Calculated properties

formula & space group & case & theory & result & experiment \\
\hline
Sc₃Se₄ & I4₁32, #214 & - & r2SCAN+rVV10 & formation energy -2.0 eV/atom & - \\
MgFeV4O12 & P2/m & - & r2SCAN+U & volume 11 Å³/atom & - \\
Sc₂O₃ (scandium oxide) & Ibam, #72 & spin-restricted & r2SCAN meta-GGA & formation energy -3.8 eV/atom & Sc2O3 (Ia-3): formation enthalpy = -1908.7 kJ/mol, or -3.9565 eV/atom (298 K) \\
ScHg2Sn & I4/mmm & (112) surface & r2SCAN+rVV10 & surface energy 0.8 J/m2 & - \\
Ni₂Pt₃ & I4/mmm, #139 & - & r2SCAN meta-GGA & shear modulus 99 GPa; Young's modulus 262 GPa & - \\
CuV2S4 & Fd-3m & - & r2SCAN meta-GGA & volume 17 Å³/atom & - \\
Li₈Mn₃O₁₅Si₄ & Cmc2₁, #36 & - & r2SCAN+U & net magnetic moment 0.0 μB/atom & - \\
Li2CuO2 & Immm & start: r²SCAN & spin-polarised G0W0@r2SCAN (with r2SCAN+U's spin-orbit coupling added) & band gap by G0W0 from r2SCAN with spin-orbit coupling 3.13 eV; splitting of the conduction edge between the spins by G0W0 from r2SCAN with spin-orbit coupling 0.00 eV; margin from the conduction edge up to the lowest empty d level by G0W0 from r2SCAN with spin-orbit coupling 0.00 eV & - \\
CaFO₃V & Pnma, #62 & - & the RPA on the rivals' mixture (on r2SCAN's orbitals) & energy above the rivals' mixture by the RPA 2 meV per atom & - \\
Ge₂Mn(1 1 0) surface & I4/mcm, #140 & - & r2SCAN meta-GGA & surface energy 1.0 J/m2 & - \\
Ru2TeO6 & P42/mnm & - & r2SCAN meta-GGA & largest atomic moment 0.61 μB; magnetisation 0.00 T; size of the spin polarisation at Fermi level 0.00 %; lead of parallel spins over the best other order -33.3 meV per magnetic atom & - \\
N₅Sc₄Ti & I4/mmm, #139 & - & r2SCAN meta-GGA & net magnetic moment 0.0 μB/atom & - \\
Fe₃Ga₂SiZr₃ & P6̄2m, #189 & - & r2SCAN meta-GGA & density 7.01 g/cm³; energy above competing phases 78 meV/atom; cohesive energy 5.08 eV/atom; states at Fermi level 0.64 per eV per atom & - \\
MgAl2TeSe3 & P1 & - & AFQMC on cohesion (against r2SCAN+rVV10) & correction by AFQMC to the cohesive energy -0.08 eV per atom & - \\
BiMn₂Sb & Pnma, #62 & - & r2SCAN meta-GGA & magnetisation μ0M in r2SCAN 0.97 T & - \\
La₄Nb₆O₁₉ & I23, #197 & - & a learned potential, on a structure that the potential relaxed and DFT didn't & volume by a learned potential, on a structure that it relaxed and DFT didn't 12.76 Å³ per atom; formation energy by a learned potential, on a structure that it relaxed and DFT didn't -3.195 eV per atom; energy above rivals by a learned potential, on a structure that it relaxed and DFT didn't 100 meV per atom & - \\
N₃NbSnSr & P3̄m1, #164 & - & r2SCAN meta-GGA & formation energy -0.7 eV/atom & - \\
O₆SiTi₃ & P1̄, #2 & - & r2SCAN+U & formation energy -3.0 eV/atom & - \\
Cu₂HfNb & R3m, #160 & - & r2SCAN meta-GGA & formation energy -0.1 eV/atom & - \\
Cs4NaPbNS3 & P-1 & - & r2SCAN meta-GGA & volume 36 Å³/atom & - \\
CNiV & P4₂/mmc, #131 & - & r2SCAN meta-GGA & density 6.57 g/cm³; energy above competing phases 315 meV/atom; cohesive energy 5.74 eV/atom; states at Fermi level 0.30 per eV per atom & - \\
AlFeLi₂Mn₄O₈ & Cc, #9 & - & r2SCAN+U & gain of the lowest order found, collinear or not, over the try's own 10.0 meV per magnetic atom; gain of a non-collinear order with the crystal held 9.8 meV per magnetic atom; angle between the nearest spins that lie on no one line 114 °; gain of a non-collinear order over the lowest collinear one 10.0 meV per magnetic atom; gain of a non-coplanar order over the lowest flat or collinear one 0.9 meV per magnetic atom; lead of the lowest order, collinear or not, over parallel spins 149 meV per magnetic atom & - \\
Mn₃Nb₂V(022̄1) surface & R3̄m, #166 & - & r2SCAN meta-GGA & work function 3.9 eV & - \\
Mn₃Se₅Si & C2/m, #12 & - & r2SCAN+rVV10 & theoretical band gap 0.0 eV & - \\